Simulation summary

When W₂Pt₂C in R-3m is calculated with DFT (r2SCAN), the formation energy is -0.10 eV/atom.

We ran vdW-DF-cx on CsNdMgTe₃ in Cmcm and found that its formation energy is -1.25 eV/atom.